Formula, Case, Theory, Shortest Mo–C interatomic distance [Å]
gaseous Mo(CO)5(thf)⁻, "doublet, in loosely held pieces, anion of: pentacarbonyl(tetrahydrofuran)molybdenum", ωB97X-D3(BJ), 1.939